DFT results

Formula  Case  Method  Remark  Energy of the adsorbed products relative to the separated reactants [eV]
clean (110) surface of RuO2  reaction HfCl4 → HfCl3* + Cl*, 1.18 nm² of surface per supercell  r2SCAN+rVV10  not checked against measurements; r2SCAN+rVV10's magnetism here may be an artefact  -4.35